At the r2SCAN on HSE06 geometries level, the N-F pair (NO–FO) in cubic Y$_2$O$_3$ (charge +1, spin 1/2, about C1 symmetry, nucleus: Y with 4 O at 2.16 to 2.30 Å, 1 N at 2.31 Å and 1 F at 2.53 Å, 2.31 Å from the atom with the most spin) (remark: the isotropic part lacks core polarization) shows an isotropic ⁸⁹Y hyperfine coupling a of 9.13 MHz and an axial ⁸⁹Y hyperfine coupling b (A∥ = a + 2b) of -0.17 MHz.
According to hybrid DFT (HSE06), Ta on Hf's site next to Y on Zr's site in HfZrO4 (space group Pc) (polar orthorhombic phase, Hf and Zr in alternate (001) planes, charge +1, spin 1/2, about C1 symmetry, nucleus: Y with 8 O at 2.19 to 3.02 Å, part of the defect, 2.38 Å from the atom with the most spin) (remark: a lower, rearranged state exists; the isotropic part lacks core polarization) has an isotropic ⁸⁹Y hyperfine coupling a of 1.42 MHz and an axial ⁸⁹Y hyperfine coupling b (A∥ = a + 2b) of -0.54 MHz.
According to PBEsol on HSE06 geometries, a substitutional Y impurity at the Hf site (YHf) in ferroelectric orthorhombic HfO$_2$ (charge 0, spin 1/2, about C1 symmetry, nucleus: Y with 7 O at 2.15 to 2.43 Å, part of the defect, 4.67 Å from the atom with the most spin) (remark: a lower, rearranged state exists; the defect's images may have set the spin's place; the electron may be partly the host's own; the isotropic part lacks core polarization) has an isotropic ⁸⁹Y hyperfine coupling a of -1.16 MHz and an axial ⁸⁹Y hyperfine coupling b (A∥ = a + 2b) of -1.67 MHz.